Crystal  Space group  System  Method  Remark  Result
(2×1)-reconstructed Si$_{0.5}$Ge$_{0.5}$(100) surface with each dimer atom terminated by one hydrogen atom  -  etch step (*GeH)(*Si)2SiH + H2O2(g) → (*Si)2SiH(OH) + *GeH(OH) (H2O2 breaking the Si-Ge dimer bond), initial coordination shell of Si: H at 1.49 Å, two Si at 2.35 and 2.36 Å, Ge at 2.46 Å, rupture of the 2.46 Å bond, supercell area 1.22 nm²  r2SCAN+rVV10  not checked against measurements; one random arrangement of the alloy  initial-state adsorption energy E$_{ad}$ (negative for binding) -0.27 eV; reaction energy from separated reactants to product -4.68 eV
GeSe glass  -  reaction Ge-Ge + NH3 → Ge-NH2 + H-Ge of one molecule with one Ge-Ge bond, at one 2.5 Å bond picked for a low transition state, with the attacked Ge bonded to 4 Ge, and the leaving Ge to 3 Se and 1 Ge at angles of 92°, 93° and 148° to the bond  r2SCAN+rVV10  a learned potential made the glass  zero-point vibrational energy correction for the pre-reactive complex with respect to the separated molecule and glass 0.12 eV
monoclinic HfO$_{2}$  -  Cu interstitial paired with C substituting for O, charge 0, spin 1/2, on the O site with 4 Hf at a mean 2.20 Å, about C1 symmetry, nucleus: C with 1 Cu at 1.87 Å and 4 Hf at 2.20 to 2.33 Å, part of the defect and with the most spin  DFT-HSE06  -  smallest-magnitude principal component of the carbon-13 HFC tensor -14.8 MHz; middle principal component of the carbon-13 HFC tensor (ordered by magnitude) -15.7 MHz; ¹³C hyperfine tensor eigenvalue with the largest absolute value 145 MHz; core spin-polarisation contribution to the ¹³C Fermi contact term -61.8 MHz
wurtzite ZnO  P63mc  P on O's site, net spin 1 μB at charge 0 and 0 μB at charge -1  DFT-r2SCAN  such values missed their lab check  emission bandwidth at 0 K for hole capture by a center of charge -1 0.33 eV
wurtzite GaN  -  interstitial N paired with Fe substituting for Ga, charge -1, spin 3/2, about Cs symmetry, nucleus: Fe with 5 N at 1.91 to 2.10 Å, part of the defect and with the most spin  r2SCAN on HSE06 geometries  -  spin density integrated over the atom's Voronoi cell 2.856 electrons
α-cristobalite SiO2(101) with 4.9 single silanols per nm²  -  band of the Si-O stretch of OH bonded to Hf and Si (mixed with the torsion of OH bonded to Si; 2 modes per cell) at the reacting site after the step O-HfCl3* + H2O → O-HfCl2(OH)* + HCl (earlier: HfCl4 binds at O-H and loses Cl as HCl), 1.6 nm² cell  rev-vdW-DF2  not checked against measurements; the product may have lower forms  integrated IR absorption intensity per cell, polarised along the surface normal 44 km/mol
AlAs (F-43m) at a substitutional Ge doping level of 6.8×10²⁰ cm⁻³ (As-site dopant fraction x = 3.12%)  -  neutral dopants in a periodic supercell, undoped r2SCAN lattice parameters, without SOC  TASK on r2SCAN geometries  not checked against measurements  doping-induced shift of the lowest VBM-derived level -0.373 eV; share of the valence-band-edge spectral weight in the lowest split level 21 %; doping shift ΔE$_{v}$ of the second-lowest-energy component of the split VB edge 0.215 eV; spectral weight in the next-to-lowest level arising from valence band edge splitting 78 %
thermal ALD of Ti5Si3 on Si/Ti-terminated Ti5Si3(0001) from TiCpCl3, then Si2H6  -  doses: 10 Pa for 2 s then 100 Pa for 10 s, with 5 s purges  a mean-field microkinetic model on r2SCAN+rVV10//rev-vdW-DF2 (worse than guessing on published processes)  this model missed its lab check; the model has no sink for the precursor's carbon, so any that stays limits growth; no growth of Ti5Si3; that may be false, as this functional puts deposition too far uphill  net Si growth per cycle at 100 °C 0.00 atoms/nm²; net Ti growth per cycle at 100 °C 0.00 atoms/nm²
H at an interstitial site in amorphous In-Si-Zn oxide (In:Si:Zn = 3:1:2 at. ratio)  -  charge: -1, H–In bond: 1.73 Å, nearest O to H: 2.48 Å  DFT-r2SCAN  a learned potential made the glass; this method's wavenumbers just missed their lab check  highest H vibrational frequency in the harmonic approximation 1771 cm-1; Q$_{B}$(H) -0.37 e
gaseous Co(SiH3)(CO)⁺  -  doublet, rearranged, cation of: carbonyl(silyl)cobalt  B2GP-PLYP-D3(BJ)//ωB97X-D3(BJ)  -  electronic energy of the quartet relative to the doublet 0.25 eV
surface reaction CHCHCHC* + O* ⟶ CCHCHC* + OH* on the Pt(111) slab  -  -  rev-vdW-DF2  this method missed its lab check  ΔE‡ from the separately adsorbed reactants 1.37 eV
Si(001)(2×1)-H  -  band of the Si-H stretch of SiH bonded to two Si and Sn (one mode per cell) at the reacting site before the step H* + H* → H2(g) (at neighbouring atoms of two dimers in one row (Si-H and Sn-H)), in-plane cell area of 2.4 nm²  r2SCAN+rVV10  not checked against measurements  integrated IR absorption intensity per cell, polarised along the surface normal 17 km/mol
N diffusion along the coincidence interface of Rh(111) with β-Si$_{3}$N$_{4}$(0001)  -  25:3 coincidence cell, rotation angle 30°, Si$_{3}$N$_{4}$ strained by 2% and 2%  RPBE  the same calculation in r2SCAN missed its lab check; an idealized interface  N interstitial migration barrier along [$\bar{1}$01] 1.39 eV; N interstitial migration barrier along [1$\bar{2}$1] 1.39 eV
bare β-Si$_{3}$N$_{4}$ (0001) surface  -  O atom (bonded to C; one of 3 alike) of intact adsorbed W(CO)6, adsorbed at an areal density of 0.67/nm²  PBEsol ΔSCF on r2SCAN+rVV10 geometries  its lab check passed, but had no case like this; the surface is metastable, as it has a lower form  binding energy E$_{b}$ of the oxygen 1s level with respect to the vacuum level of the surface without adsorbates (calibrated to one measured line) 536.85 eV
one S atom on free-standing monolayer 1H-WS2 with one S vacancy in the upper face  -  -  rev-vdW-DF2 on r2SCAN+rVV10 geometries  r2SCAN+rVV10 missed the one such barrier measured; bonds of the sheet break open; the guest pulls one of the sheet's atoms from its place; the atom probably desorbs more easily than it passes; changing places with one of the sheet's atoms may be far easier; partly strain, at r2SCAN+rVV10's lattice constant  translocation barrier from the upper-side landing site 7.15 eV; activation energy for crossing the sheet upward from its landing site 3.03 eV
a shorted capacitor of polar (Pca21) Hf0.5Zr0.5O2 (111) between Pt(111) electrodes  -  6 cation planes thick, ordered alloy, fcc Pt strained to fit the film, abrupt single-domain model, polarization counted from cubic fluorite, with 1/2 N added for each outermost cation at its top interface, polarized toward the top interface  RPBE on r2SCAN+rVV10 geometries  not checked against measurements; an electrode reconstructed  through-thickness electric field in the film (positive along P, negative against it) -1.8 MV/cm